Simulation summary

## YScO3 (11-20) surface (P6_3cm), Sc3O6-terminated, with Y6O6 beneath
r2SCAN results
outer atoms move out from slab middle (Sc): -0.21 Å

## NpI3 (Cmcm), (041) surface, ending in I over I, I, Np and I
r²SCAN+rVV10 results
outer atoms move out from slab middle (I): -0.34 Å

## ZnVP2O7 (110) surface (P2_1/c), O-terminated, with O and ZnVO5 beneath
r²SCAN+U results
outer atoms move out from slab middle (O): -0.07 Å

## Fe(TeO3)F (P21/c), (001) surface, ending in O over Te
r²SCAN+U results
outer atoms move out from slab middle (O): -1.19 Å

## hexagonal NiSb (0001) surface, terminated by half a plane of Sb, with Ni beneath
r2SCAN results
outer atoms move out from slab middle (Sb): -0.03 Å

## A15 Nb3Si (211) surface, Nb-terminated, with NbSi beneath
r2SCAN results
outer atoms move out from slab middle (Nb): -0.21 Å

## CsCl-type HfRu (110) surface, HfRu-terminated, with HfRu beneath
r2SCAN results
outer atoms move out from slab middle (Hf): 0.01 Å
outer atoms move out from slab middle (Ru): -0.17 Å

## BaRh2B2 (101) surface (I4/mmm), B-terminated, with Rh beneath
r2SCAN results
outer atoms move out from slab middle (B): -0.13 Å

## La3CoGaS7 (P63), (11-20) surface, ending in half a plane of S over half a plane of Co2Ga2S2, half a plane of S, La, 2 S, S, LaS, La, La, LaS, S, 2 S, La and 2 S
r2SCAN results
outer atoms move out from slab middle (S): -0.62 Å

## Sc2CoIn (100) surface (P4/mmm), terminated by half a plane of Sc, with CoIn beneath
r2SCAN results
outer atoms move out from slab middle (Sc): -0.31 Å

## C24H28Nd2O26 (P-1), (110) surface, ending in O (out of 4 O) over 3 H (out of CH4O), CHO (out of CH4O), 3 O (out of 4 O) and H
r²SCAN+rVV10 results
outer atoms move out from slab middle (O): -0.04 Å

## α-cristobalite SiO2 (P41212), (100) surface, ending in O over Si
r2SCAN results
outer atoms move out from slab middle (O): -0.18 Å